Computed values

[r²SCAN on HSE06 geometries] rutile TiO2 (P42/mnm), Tc on Ti's site, charge +1, spin 1, about C2 symmetry, nucleus: Ti with 6 O at 1.91 to 2.07 Å, 3.63 Å from the atom with the most spin, mean of 2 alike (remark: not checked against measurements): e²qQ/h of ⁴⁷Ti = -21.9 MHz
[PBEsol on HSE06 geometries] HfZrO4 (Pc), Al on Zr's site next to Ti on Hf's site, polar orthorhombic phase, Hf and Zr in alternate (001) planes, charge 0, spin 1/2, about C1 symmetry, nucleus: Ti with 7 O at 1.89 to 2.60 Å, part of the defect, 3.21 Å from the atom with the most spin (remark: not checked against measurements; a lower, rearranged state exists): e²qQ/h of ⁴⁷Ti = 41.1 MHz
[r²SCAN on HSE06 geometries] tetragonal strontium titanium trioxide, aluminum incorporated on the titanium sublattice complexed with the oxygen vacancy, charge +2, spin 1/2, on the O site with 4 Sr and 2 Ti at a mean 2.49 Å, about C1 symmetry, nucleus: Ti with 6 O at 1.83 to 2.28 Å, 2.28 Å from the atom with the most spin, mean of 2 alike (remark: some of the distortion may be the host's own): e²qQ/h of ⁴⁷Ti = 30.3 MHz, net spin within the atom's Voronoi cell = -0.006 electrons
[PBEsol on HSE06 geometries] beta-gallium sesquioxide (C2/m), lithium incorporated on the gallium sublattice complexed with titanium incorporated on the gallium sublattice, charge +1, spin 1, on the Ga site with 4 O at a mean 1.84 Å and the Ga site with 6 O at a mean 2.00 Å, about C1 symmetry, nucleus: Ti with 6 O at 1.75 to 2.21 Å, part of the defect, 4.55 Å from the atom with the most spin (remark: not checked against measurements; the sign means little, as η is near 1): e²qQ/h of ⁴⁷Ti = 29.5 MHz